Calculated properties

- a shorted capacitor of tetragonal (P4mm) BaTiO3 (001) between VN(001) electrodes, 16 cation planes thick, ending in TiO2 below and BaO above, rock-salt VN strained to fit the film, abrupt single-domain model, polarized toward the top interface, at the interface that the polarization points toward: r2SCAN+rVV10 (remark: not checked against measurements) areal number density of film Ba to electrode V contacts 31.8 per nm², shortest contact distance between film Ba and electrode V atoms 3.21 Å, mean interfacial bond length between film Ba and electrode V 4.01 Å, areal number density of film Ba to electrode N contacts 25.4 per nm², d_min(Ba_film–N_electrode) 3.41 Å, average Ba–N contact length (Ba in the film, N in the electrode) 3.42 Å